[r2SCAN-D4//ωB97X-D3(BJ)] electron-induced dipolar dissociation of gaseous PO(OH) into PO⁺ and OH⁻ (remark: not checked against measurements): thermochemical threshold energy at 0 K = 11.65 eV
[r2SCAN+rVV10] Si(100)-(2×1), with one Cl on each dimer atom, reaction Cl* + Ge2H6 → H* + GeH2(GeH3)Cl, 1.18 nm² cell (remark: not checked against measurements): reaction energy (from the separated reactants to the adsorbed products) = 0.14 eV, reaction energy (from the separated reactants to the separated products) = 0.23 eV, desorption energy of the gaseous product = 0.09 eV